{"formula": "dissociation of adsorbed WI into adsorbed W and I on Si-terminated tetragonal WSi2(112)", "xc": "rev-vdW-DF2", "remark": "this method puts whole depositions too far uphill", "reaction energy for separately adsorbed reactants and products [eV]": 1.00}